First-principles data

BaY2Ge3O10 in P21/m / DFT-r2SCAN / ΔE(VB1–VB2) 0.00 eV
ZnSnTeO6 in P321 / DFT-r2SCAN / conduction-band density-of-states effective mass 0.27 m₀ / conduction-band effective DOS at 300 K 3.5e+18 cm⁻³ / energy separation between the two lowest conduction bands 2.45 eV / valence-band hole effective mass 5.3 m₀ / m_h* (DOS) 7.3 m₀ / VB effective density of states at 300 K 5e+20 cm⁻³
KAcSnO4 in I4mm / DFT-r2SCAN / conduction-band density-of-states effective mass 0.41 m₀ / conduction-band effective DOS at 300 K 6.6e+18 cm⁻³ / energy separation between the two lowest conduction bands 1.12 eV / valence-band hole effective mass 3.2 m₀ / m_h* (DOS) 13 m₀ / VB effective density of states at 300 K 1.2e+21 cm⁻³
AgAl2O(BO3)2 in C2 / DFT-r2SCAN / EFG V_zz (B) 2.67 ×10²¹ V/m² / asymmetry parameter of the electric field gradient at B 0.18 / B NQCC (absolute value) 2.62 MHz / highest pure quadrupole resonance frequency of boron 1.32 MHz